Computed values

hexagonal CaHg3 (space group P6_3/mmc) | DFT-r2SCAN | average volume per atom: 24.5 A^3/atom
Li2BaO(O2) (space group P4/mmm) | DFT-r2SCAN | average volume per atom: 13.0 A^3/atom